DFT results

At the r2SCAN+rVV10 on r2SCAN geometries level, (0001) cleavage with In replacing Ru atoms at the fracture plane in hexagonal Ru (ruthenium metal) (P63/mmc, #194) (3.95 In per nm² or 1 per 4 primitive cells of the plane, neutral cell, cut between atomic planes 2.13 Å apart) (remark: the same calculation in r2SCAN missed its lab check; r2SCAN probably overstates the clean faces' magnetism) shows a change in the relaxed work of separation per In atom (its segregation energy from the crystal to the new surface, negative if it embrittles) of -2.39 eV and a relative change in the relaxed work of separation (from the pure crystal's) of -23.2 %.